Calculated properties

Ni₆InGaN (space group F4̄3m, No. 216) by DFT-r2SCAN → density of states within about 0.4 eV of the Fermi level 0.597 states/eV per atom, energy of mixing from Ni6In2N and Ni6Ga2N in the Fm-3m structure 16.79 meV/atom
Pd₁₃Au₃ (space group Amm2, No. 38), Zn(Pd) defect (site 1 of 7), 1 in 26 by DFT-r2SCAN → density of states within about 0.4 eV of the Fermi level 1.316 states/eV per atom
HfZr₃Bi₄ (space group Pmmn, No. 59), Mg(Bi) defect (site 1 of 3), 1 in 16 by r2SCAN+rVV10 → density of states within about 0.4 eV of the Fermi level 0.557 states/eV per atom
RuPt₄Cu₂Al (space group P4/mmm, No. 123), neutral Vac(Cu) defect (next to 4 Al and 8 Pt), 32-atom cell by DFT-PBEsol → density of states within about 0.4 eV of the Fermi level 0.939 states/eV per atom